DFT results

Within HSE06, BaTiV2O8 [P-3m1] is found to have a computed electronic band gap of 3.73 eV.